hybrid DFT (HSE06) run on monoclinic Ga₂O₃, Be_Ga-Liᵢ pair, charge +1, spin 1/2, on the Ga site with 4 O at a mean 1.84 Å, about Cs symmetry, nucleus: Ga with 4 O at 1.82 to 1.89 Å, 4.25 Å from the atom with the most spin, mean of 2 alike finished: e²qQ/h for ⁶⁹Ga = 20.7 MHz, quadrupole asymmetry parameter = 0.39, spin-up minus spin-down electron count in the atom's Voronoi cell = 0.001 electrons, spin-up minus spin-down p occupation in the atom's PAW sphere = 0.001 electrons, atomic d spin population ρd (PAW sphere) = 0.001 electrons
r2SCAN on HSE06 geometries run on wurtzite GaN in P6₃mc, hexagonal, Mn_Ga-v_N pair, charge +2, spin 3/2, about Cs symmetry, nucleus: Ga with 4 N at 1.93 to 1.98 Å, 3.08 Å from the atom with the most spin, mean of 2 alike (remark: may be spin-contaminated) finished: e²qQ/h for ⁶⁹Ga = 10.6 MHz, spin-up minus spin-down electron count in the atom's Voronoi cell = 0.009 electrons